First-principles data

TlInS2-III (space group P63/mmc)
functional: r2SCAN with spin–orbit coupling
remark: The undoped crystal's own electrons and holes change the coefficient by 10 μV/K or more up to 10¹⁸ per cm³ at 600 K and up to 10¹⁹ at 900 K, and the second set's often at heavier doping and lower temperature too. Those values hang on the gap, and on giving electrons and holes the same relaxation time. r2SCAN usually makes a gap too narrow. HSE06 gives these bands a gap of 0.82 eV
S (undoped, 900 K): -48 μV K⁻¹

Y4CuZn (space group P4/mmm)
functional: r²SCAN
N(E_F): 0.84 per eV per atom
unrenormalised electronic heat capacity coefficient: 11.88 mJ/(mol K²)

Re4O9Cl8 (space group P-1)
functional: r2SCAN+rVV10 shifted to the HSE06 gap
direct absorption coefficient at 589 nm: 7.1 per μm

post-perovskite MgGeO3 (space group Cmcm), Sb on Ge's site, in the growth that favours it most
functional: r2SCAN with HSE06 band edges
remark: further charges may be stable
E_form (E_F at midgap): 0.09 eV

AuAsO4 (space group C2/c), W_As
functional: r2SCAN with HSE06 band edges
ZPL energy for hole capture by the 0 charge state: 2.35 eV
reorganization energy for hole capture by the q = 0 defect: 0.30 eV
mean phonon energy ħω for hole capture at q = 0: 79 meV
luminescence band maximum for radiative capture of a hole by the defect with charge 0: 2.06 eV
PL band width W(300 K) for hole capture by the 0 state: 0.38 eV

K3Lu(PO4)2 (space group P21/m), at 300 K
functional: r²SCAN
median mean free path Λ of thermal energy carriers: 12 nm

InGa2Sb3 (space group Cc), H_i
functional: DD-RSH-CAM
(+1/-1) charge transition level above the VBM: 0.47 eV
(+1/-1) charge transition level below the CBM: 0.27 eV

T-yttrium tantalate, W_Ta
functional: r2SCAN with HSE06 band edges
PL band width W(300 K) for hole capture by the 0 state: 0.72 eV

GeSi2S6 (space group C2/c)
functional: r2SCAN with spin–orbit coupling
900 K intrinsic carrier concentration: 4.4e+14 per cm³

RhPt2 (space group I4/mmm)
functional: r²SCAN
average rhodium spin moment with its induced spin polarisation included: 1.11 μB
average platinum spin moment with its induced spin polarisation included: 0.40 μB

F-43m GaSb (100) on I-42d ZnSnAs2 (100), coincidence cell 3
functional: r2SCAN+rVV10 with dielectric-dependent hybrid r2SCAN band edges
remark: not checked against measurements
valence band offset of the film with respect to the substrate: 0.44 eV
conduction band offset of the film with respect to the substrate: 0.38 eV

SrAg4Au2 (space group Cmmm)
functional: r²SCAN
electric field gradient V_zz at Au: -32.1 ×10²¹ V/m²
EFG asymmetry (Au): 0.00